First-principles data

Formula & Case & Method & Result \\
\hline
the second transition state in the aqueous cleavage of the Si-F bond of Si(OH)3-F by acid hydrolysis with H3O⁺ & 1 further explicit water, etchant at 1 mol/L, associative path; at this point: Si-F breaks and H transfer & ωB97M-V/SMD//B3LYP-D4 & Wiberg bond order between the central Si and the leaving F 0.17; IAO partial charge of the central Si 1.97 e; intrinsic atomic orbital (IAO) charge of the departing fluorine -0.54 e \\
the intermediate in the aqueous cleavage of the Si-F bond of Si(OH)3-F by water & 1 further explicit water, in pure water, associative path; at this point: adduct & ωB97M-V/SMD//B3LYP-D4 & Wiberg bond order between the central Si and the leaving F 0.52; IAO partial charge of the central Si 1.94 e; intrinsic atomic orbital (IAO) charge of the departing fluorine -0.64 e \\
first transition state in the aqueous cleavage of the Si-F bond of Si(OH)3-F by acid hydrolysis with H3O⁺ & 4 further explicit waters, etchant at 1 mol/L, associative path; at this point: Si-O forms & ωB97M-V/SMD//B3LYP-D4 & Wiberg bond order between the central Si and the leaving F 0.61; IAO partial charge of the central Si 2.00 e; intrinsic atomic orbital (IAO) charge of the departing fluorine -0.60 e; WBI of the forming Si–O bond 0.12 \\